First-principles data

r2SCAN+D3(BJ) predicts that ZrHf2O in Cc has a volume of 17.2 Å³ per atom. r²SCAN gives Cs8SeSTe2 in P2/m a volume of 53.8 Å³ per atom. r²SCAN predicts that InMo3O9 in P6mm (+1.2% [0001] uniaxial strain) has a volume of 14.4 Å³ per atom. r²SCAN predicts that NbTa2SiC4 in P3m1 has a volume of 13.1 Å³ per atom.